LDA gives the silicon-I(110) surface (H-terminated 17.4 Å slab) an ionization potential of 4.59 eV.
MACE-MPA-0 (machine-learned potential) gives ordered W0.5Mo0.5Si2 [Cmmm] a volume of 13.5 Å³ per atom.